Computed values

Within LDA, a bilayer of GaSe-type Ga2SSe (S-Ga-Ga-Se from the bottom) on GaS sliding from AbbA BccB to AbbA CaaC stacking (stacking listed bottom to top, anions in uppercase, layers strained to a common in-plane lattice constant) (remark: not checked against measurements) is found to have a peak interlayer shear stress (out of AbbA BccB stacking) of 327 MPa.